Computed values

Within PBEsol on HSE06 geometries, a Mn atom occupying a B lattice site in c-BN (charge +1, spin 1/2, about D2d symmetry, nucleus: B with 4 N at 1.54 to 1.57 Å, 2.61 Å from the atom with the most spin, mean of 4 alike) (remark: not a gapped ground state in this method) is found to have an isotropic component of the boron-11 hyperfine interaction of 11.2 MHz, a b(¹¹B) (A∥ = a + 2b) of 1.94 MHz, a nuclear quadrupole coupling constant of ¹¹B of 0.47 MHz and an atomic spin population (Voronoi partitioning) of 0.010 electrons.
A B–B defect pair (B$_{Al}$–B$_{Al}$) in 2H-AlN (charge -1, spin 1/2, about C1 symmetry, nucleus: B with 4 N at 1.52 to 1.72 Å, part of the defect, 3.79 Å from the atom with the most spin) was studied in hybrid DFT (HSE06) (remark: this charge is never the stable one; in a test radical the isotropic part was over 25% off the all-electron value), where its isotropic component of the boron-11 hyperfine interaction equals -0.14 MHz and its b(¹¹B) (A∥ = a + 2b) equals 0.27 MHz.
A B–Na defect pair (B$_{Mg}$–Na$_{Mg}$) in cubic MgO (space group Fm-3m) (charge -1, spin 1/2, about Cs symmetry, nucleus: B with 3 O at 1.52 to 1.57 Å, 2 Mg at 2.53 Å and 1 Na at 2.56 Å, part of the defect and with the most spin) was studied in hybrid DFT (HSE06) (remark: in a test radical the isotropic part was over 25% off the all-electron value), where its isotropic component of the boron-11 hyperfine interaction equals 634 MHz and its b(¹¹B) (A∥ = a + 2b) equals 37.5 MHz.
A B–F defect pair (B$_{C}$–F$_{i}$) in 4H-SiC (space group P6$_3$mc) (4H polytype, charge -1, spin 1/2, on the quasi-cubic site of C, about Cs symmetry, nucleus: B with 4 Si at 1.91 to 2.03 Å and 1 F at 2.14 Å, part of the defect and with the most spin) was studied in r2SCAN on HSE06 geometries (remark: this charge is never the stable one; in a test radical the isotropic part was over 25% off the all-electron value), where its isotropic component of the boron-11 hyperfine interaction equals 60.6 MHz and its b(¹¹B) (A∥ = a + 2b) equals 30.7 MHz.